First-principles data

When a P interstitial in platinum [Fm-3m] (under 1 bar each of PH3 and H2, if no compound forms) is calculated with r2SCAN+rVV10 on rescaled r2SCAN geometries (remark: not checked against measurements; run without spin, though r2SCAN would give the crystal moments; beyond the dilute limit, so only a formal value), the log10 of the phosphorus solubility (atoms per host atom) at 800 °C is -1.4.
We ran r2SCAN+rVV10 on rescaled r2SCAN geometries on a P interstitial in tantalum disilicide [P6222] (under 1 bar of P2, if no compound forms) (remark: not checked against measurements) and found that its log10 of the phosphorus solubility (atoms per host atom) at 100 °C is -46.2, its log10 of the phosphorus solubility (atoms per host atom) at 400 °C is -28.0 and its log10 of the phosphorus solubility (atoms per host atom) at 800 °C is -19.5.
We ran PBEsol on rescaled RPBE geometries on a P interstitial in nickel [Fm-3m] (ferromagnetic, under 1 bar each of PH3 and H2, if no compound forms) (remark: not checked against measurements) and found that its log10 of the phosphorus solubility (atoms per host atom) at 100 °C is -14.5, its log10 of the phosphorus solubility (atoms per host atom) at 400 °C is -7.9 and its log10 of the phosphorus solubility (atoms per host atom) at 800 °C is -4.6.
When a P interstitial in molybdenum mononitride [Pnma] (P takes a site of N and pushes that atom out, under 1 bar each of PH3 and H2, if no compound forms) is calculated with PBEsol on rescaled r2SCAN geometries (remark: not checked against measurements; the defect's cell may have distorted, which slightly raises its energy; the small cell strains the interstitial, raising its energy), the log10 of the phosphorus solubility (atoms per host atom) at 100 °C is -60.4, the log10 of the phosphorus solubility (atoms per host atom) at 400 °C is -33.3 and the log10 of the phosphorus solubility (atoms per host atom) at 800 °C is -20.6.